Simulation summary

With r2SCAN, we obtain for Hf₂Co₂Sn (space group #65) a nearest-neighbour Co–Sn distance of 2.54 Å and a nearest-neighbour Hf–Co distance of 2.64 Å. With r²SCAN+rVV10, we obtain for LaCuMgTe₃ (space group #11) a nearest-neighbour Cu–Te distance of 2.61 Å, a nearest-neighbour Mg–Te distance of 2.87 Å and a nearest-neighbour La–Te distance of 3.23 Å. With r²SCAN+U, we obtain for Bi₅CoFe₄O₁₅ (space group #1) a nearest-neighbour Co–O distance of 1.75 Å, a nearest-neighbour Fe–O distance of 1.84 Å and a nearest-neighbour Bi–O distance of 2.20 Å. With r2SCAN, we obtain for TaPd₉Sb₂ (space group #123) a minimum Pd–Pd interatomic distance of 2.74 Å, a nearest-neighbour Ta–Pd distance of 2.74 Å and a nearest-neighbour Pd–Sb distance of 2.80 Å. Calculations on K4Ce3InS8 (space group R-3m) with r²SCAN+rVV10 yield a nearest-neighbour In–S distance of 2.74 Å, a nearest-neighbour Ce–S distance of 2.84 Å and a nearest-neighbour K–S distance of 3.17 Å. With r2SCAN, we obtain for LaSc₂MgAu₄ (space group #166) a nearest-neighbour Mg–Au distance of 2.72 Å, a nearest-neighbour Sc–Au distance of 2.83 Å and a nearest-neighbour La–Au distance of 3.22 Å. Calculations on Ba₄ScPu₃O₁₂ (space group #229) with r2SCAN yield a nearest-neighbour Sc–O distance of 2.15 Å, a nearest-neighbour Pu–O distance of 2.16 Å and a nearest-neighbour Ba–O distance of 3.06 Å. With r2SCAN, we obtain for LaCuSi₃ (space group #65) a minimum Si–Si interatomic distance of 2.32 Å, a nearest-neighbour Cu–Si distance of 2.35 Å and a nearest-neighbour La–Si distance of 3.15 Å. Calculations on CaMgCuGa (space group #12) with r2SCAN yield a nearest-neighbour Cu–Ga distance of 2.50 Å, a nearest-neighbour Mg–Cu distance of 2.64 Å and a nearest-neighbour Ca–Cu distance of 2.92 Å. With r2SCAN, we obtain for KSrPd₄ (space group #216) a minimum Pd–Pd interatomic distance of 2.76 Å, a nearest-neighbour K–Pd distance of 3.24 Å and a nearest-neighbour Sr–Pd distance of 3.24 Å. With r²SCAN+rVV10, we obtain for CsRu(NH₃)₆(ClO₄)₂Cl₂ (space group #148) a nearest-neighbour N–H distance of 1.02 Å, a nearest-neighbour O–Cl distance of 1.45 Å, a nearest-neighbour Ru–N distance of 2.11 Å, a nearest-neighbour H–Cl distance of 2.35 Å and a nearest-neighbour Cs–O distance of 3.06 Å. Calculations on Ba₄Ag (space group #221) with r2SCAN yield a nearest-neighbour Ba–Ag distance of 3.33 Å and a minimum Ba–Ba interatomic distance of 4.71 Å. Calculations on Tl2PbMnCl6 (space group P-1) with r²SCAN+U+rVV10 yield a nearest-neighbour Mn–Cl distance of 2.51 Å, a nearest-neighbour Pb–Cl distance of 2.84 Å and a nearest-neighbour Tl–Cl distance of 3.22 Å. Calculations on SrCaGa₂Si₂ (space group #194) with r2SCAN yield a nearest-neighbour Ga–Si distance of 2.44 Å, a nearest-neighbour Ca–Ga distance of 3.05 Å and a nearest-neighbour Sr–Si distance of 3.25 Å. With r²SCAN+U, we obtain for BaAgCu₂F₈ (space group #82) a nearest-neighbour Cu–F distance of 1.81 Å, a nearest-neighbour Ag–F distance of 2.29 Å and a nearest-neighbour Ba–F distance of 2.68 Å. With r2SCAN, we obtain for Hf2Ti4Ge3C3 (space group C2/c) a nearest-neighbour Ti–C distance of 2.13 Å, a nearest-neighbour Hf–C distance of 2.24 Å and a nearest-neighbour Ti–Ge distance of 2.73 Å. Calculations on Ca2Ir4CuGe3 (space group P-4m2) with r2SCAN yield a nearest-neighbour Ir–Ge distance of 2.41 Å, a nearest-neighbour Ir–Cu distance of 2.48 Å and a nearest-neighbour Ca–Ir distance of 3.15 Å. Calculations on Y₆TcO₁₂ (space group #148) with r2SCAN yield a nearest-neighbour Tc–O distance of 1.93 Å and a nearest-neighbour Y–O distance of 2.18 Å. Calculations on NbOIBrCl (space group #5) with r²SCAN+rVV10 yield a nearest-neighbour Nb–O distance of 1.80 Å, a nearest-neighbour Nb–Br distance of 2.44 Å, a nearest-neighbour Nb–Cl distance of 2.55 Å and a nearest-neighbour Nb–I distance of 2.65 Å. Calculations on CuAlTeSe (space group #9) with r2SCAN yield a nearest-neighbour Al–Se distance of 2.42 Å, a nearest-neighbour Cu–Se distance of 2.43 Å and a nearest-neighbour Cu–Te distance of 2.57 Å. Calculations on Sc₃RuRh₂Si₃ (space group #38) with r2SCAN yield a nearest-neighbour Rh–Si distance of 2.45 Å, a nearest-neighbour Ru–Si distance of 2.45 Å and a nearest-neighbour Sc–Si distance of 2.71 Å. With r²SCAN+rVV10, we obtain for SnSbSe₄ (space group #10) a nearest-neighbour Sn–Se distance of 2.71 Å and a nearest-neighbour Sb–Se distance of 2.77 Å. Calculations on Ba2SnS5 (space group P21/c) with r²SCAN+rVV10 yield a minimum S–S interatomic distance of 2.10 Å, a nearest-neighbour Sn–S distance of 2.37 Å and a nearest-neighbour Ba–S distance of 3.15 Å. Calculations on Y₃Zn₉Ga₂ (space group #71) with r2SCAN yield a minimum Zn–Zn interatomic distance of 2.50 Å, a nearest-neighbour Zn–Ga distance of 2.53 Å and a nearest-neighbour Y–Zn distance of 3.03 Å. Calculations on MgMnSnO4 (space group Imma) with r²SCAN+U yield a nearest-neighbour Mg–O distance of 1.99 Å, a nearest-neighbour Sn–O distance of 2.03 Å and a nearest-neighbour Mn–O distance of 2.16 Å. With r2SCAN, we obtain for LaZnAl (space group #46) a nearest-neighbour Zn–Al distance of 2.65 Å and a nearest-neighbour La–Zn distance of 3.17 Å. Calculations on Ta2Ru (space group P-3m1) with r2SCAN yield a nearest-neighbour Ta–Ru distance of 2.72 Å and a minimum Ta–Ta interatomic distance of 2.76 Å. Calculations on C6H8CdCl2N2 (space group P21/m) with r²SCAN+rVV10 yield a nearest-neighbour N–H distance of 1.02 Å, a nearest-neighbour H–C distance of 1.08 Å, a minimum C–C interatomic distance of 1.39 Å, a nearest-neighbour H–Cl distance of 2.34 Å, a nearest-neighbour N–Cd distance of 2.38 Å and a nearest-neighbour Cd–Cl distance of 2.62 Å. Calculations on Lu₂PtSi (space group #38) with r2SCAN yield a nearest-neighbour Pt–Si distance of 2.62 Å, a nearest-neighbour Lu–Pt distance of 2.90 Å and a nearest-neighbour Lu–Si distance of 2.90 Å. Calculations on InSn₃ (space group #11) with r2SCAN yield a minimum Sn–Sn interatomic distance of 3.04 Å and a nearest-neighbour In–Sn distance of 3.06 Å. Calculations on TiNi₆Ge (space group #123) with r2SCAN yield a nearest-neighbour Ni–Ge distance of 2.51 Å, a minimum Ni–Ni interatomic distance of 2.51 Å and a nearest-neighbour Ti–Ni distance of 2.51 Å. Calculations on LaNi₅Al₇ (space group #44) with r2SCAN yield a nearest-neighbour Ni–Al distance of 2.44 Å, a minimum Al–Al interatomic distance of 2.63 Å and a nearest-neighbour La–Al distance of 2.90 Å.